First-principles data

At the PET-MAD-S 1.6 (machine-learned potential) level, Cu2Al (C2/m) (on the lattice of Ag2Al) (remark: without LO-TO splitting) shows an ω<sub>max</sub>(Γ) of 227 cm-1.
At the DFT (PBEsol) level, In<sub>3</sub>RhZr<sub>3</sub>Ge<sub>2</sub> (P-62m, #189) shows a V/N of 19.1 A^3/atom.
According to PBEsol+DMFT, Co<sub>2</sub>CaO<sub>6</sub> (P-31m, #162) (+2.25% [11-20] uniaxial strain, lateral dimensions fixed) has a largest long-lived d-shell local moment in the paramagnetic state of 1.402 μ_B, an instantaneous d-shell moment (maximum over sites) of 2.003 μ_B and a quasiparticle mass renormalization of 2.839.
According to DFT (r2SCAN), Hf2Ti2O (P4/mmm) has a lowest q = 0 optical phonon frequency ν<sub>opt</sub> (minus sign if imaginary) of 131.4 cm-1.
At the DFT (r2SCAN) level, anatase (titanium dioxide) (+0.8% [001] uniaxial strain) shows an average transverse strain of -0.234 %.
According to r2SCAN+SOC, orthorhombic nickel germanide (-0.8% isotropic strain within the (010) plane) has a density of electronic states g(E) within roughly 0.2 eV on either side of the Fermi level of 0.299 states/eV per atom, a strain energy E<sub>s</sub> of 0.707 meV per atom and an average in-plane stress (tensile positive) of -1.326 GPa.
According to DFT (PBEsol), Sr<sub>3</sub>Ca<sub>3</sub>As<sub>4</sub>P<sub>2</sub> (P-62m, #189) has a formation energy of -1.08 eV atom⁻¹.
At the r2SCAN+SOC level, InAg<sub>2</sub>Y<sub>3</sub> (P4/mmm, #123) shows a density of electronic states g(E) within roughly 0.2 eV on either side of the Fermi level of 0.662 states/eV per atom.